First-principles data

Q: What does ωB97M-V/SMD//B3LYP-D4 with 12 explicit outer waters give for the aqueous equilibrium [Bi(C3H4N2)(H2O)7]³⁺ + C3H4N2 ⇌ [Bi(C3H4N2)2(H2O)6]³⁺ + H2O (ligand, in any protonation state: imidazole) (remark: this method missed its lab check; the method's mean absolute error on like measurements is 2.5 log units)?
A: The log10 of the binding constant at 25 °C is 2.6 and the standard Gibbs energy of reaction at 25 °C is -14.8 kJ/mol.

Q: What does PBE0-D3(BJ)/SMD//B3LYP-D4 with 12 explicit outer waters give for the formation of [Pb(H3SiO4)2(H2O)2] from [Pb(H3SiO4)(H2O)3]⁺ and H3SiO4⁻ in aqueous solution with loss of H2O (ligand, in any protonation state: silicate) (remark: the same calculation in ωB97M-V/SMD missed its lab check; the method's mean absolute error on like measurements is 3.3 log units)?
A: The log10 of the binding constant at 25 °C is 3.8.

Q: What does LC-ωPBE-D3(BJ)/SMD//B3LYP-D4 with no outer waters give for the anation of [Fe(H2O)6]³⁺ by C7H5O2⁻ in aqueous medium to yield [Fe(C7H5O2)(H2O)5]²⁺ and H2O (ligand, in any protonation state: benzoate) (remark: the same calculation in ωB97M-V/SMD missed its lab check; the method's mean absolute error on like measurements is 10.4 log units)?
A: The log10 of the binding constant at 25 °C is 14.7.

Task: estimate the ωB97M-V/C-PCM//B3LYP-D4 with no outer waters result for [RuI(H2O)5]²⁺ + I⁻ = [RuI2(H2O)4]⁺ + H2O in aqueous solution (remark: the same calculation in ωB97M-V/SMD missed its lab check).
Answer: log10 of the binding constant at 25 °C 11.5

Q: What does PBE0-D3(BJ)/SMD//B3LYP-D4 with 12 explicit outer waters give for the aqueous-phase ligand substitution [HfCl3(H2O)4]⁺ + Cl⁻ → [HfCl4(H2O)2] + 2 H2O (remark: the same calculation in ωB97M-V/SMD missed its lab check; the method's mean absolute error on like measurements is 3.3 log units)?
A: The log10 of the binding constant at 25 °C is -0.4.

Q: What does ωB97M-V/SMD//B3LYP-D4 with no outer waters give for the aqueous equilibrium [Al(C2H4NO2)(H2O)4]²⁺ + C2H4NO2⁻ ⇌ [Al(C2H4NO2)2(H2O)2]⁺ + 2 H2O (ligand, in any protonation state: glycinate) (remark: this method missed its lab check; the method's mean absolute error on like measurements is 9.3 log units)?
A: The log10 of the binding constant at 25 °C is 17.4 and the standard Gibbs energy of reaction at 25 °C is -99.1 kJ/mol.

Task: estimate the r²SCAN-D4/SMD//B3LYP-D4 with 12 explicit outer waters result for the substitution of C3H4N2 for H2O in aqueous [Pt(C3H4N2)(H2O)3]²⁺ to form [Pt(C3H4N2)2(H2O)2]²⁺ (ligand, in any protonation state: pyrazole) (remark: the same calculation in ωB97M-V/SMD missed its lab check; the method's mean absolute error on like measurements is 2.9 log units).
Answer: log10 of the binding constant at 25 °C 12.4

Q: What does ωB97M-V/SMD//B3LYP-D4 with no outer waters give for [Al(H2O)6]³⁺(aq) + C2H4NO2⁻(aq) ⇌ [Al(C2H4NO2)(H2O)4]²⁺(aq) + 2 H2O (ligand, in any protonation state: glycinate) (remark: this method missed its lab check; the method's mean absolute error on like measurements is 9.3 log units)?
A: The log10 of the binding constant at 25 °C is 19.6 and the standard Gibbs energy of reaction at 25 °C is -111.6 kJ/mol.

Task: estimate the LC-ωPBE-D3(BJ)/SMD//B3LYP-D4 with no outer waters result for [Au(H2O)2]⁺(aq) + Br⁻(aq) ⇌ [AuBr(H2O)](aq) + H2O (remark: the same calculation in ωB97M-V/SMD missed its lab check; the method's mean absolute error on like measurements is 10.4 log units).
Answer: log10 of the binding constant at 25 °C 18.8

Q: What does PBE0-D3(BJ)/SMD//B3LYP-D4 with 12 explicit outer waters give for [Co(NO3)(H2O)5]²⁺ + NO3⁻ = [Co(NO3)2(H2O)4]⁺ + H2O (aqueous) (ligand, in any protonation state: nitrate) (remark: the same calculation in ωB97M-V/SMD missed its lab check; the method's mean absolute error on like measurements is 3.3 log units)?
A: The log10 of the binding constant at 25 °C is -0.5.

Task: estimate the ωB97M-V/SMD//B3LYP-D4 with 12 explicit outer waters result for the reaction [Rh(H2O)6]³⁺ + SO4²⁻ ⇌ [Rh(SO4)(H2O)5]⁺ + H2O in aqueous solution (ligand, in any protonation state: sulfate) (remark: this method missed its lab check; the method's mean absolute error on like measurements is 2.5 log units).
Answer: log10 of the binding constant at 25 °C 6.7 and standard Gibbs energy of reaction at 25 °C -38.5 kJ/mol

Q: What does LC-ωPBE-D3(BJ)/SMD//B3LYP-D4 with no outer waters give for [Cr(NH2OH)(H2O)5]³⁺ + NH2OH ⇌ [Cr(NH2OH)2(H2O)4]³⁺ + H2O in water (ligand, in any protonation state: hydroxylamine) (remark: the same calculation in ωB97M-V/SMD missed its lab check; the method's mean absolute error on like measurements is 10.4 log units)?
A: The log10 of the binding constant at 25 °C is 7.6.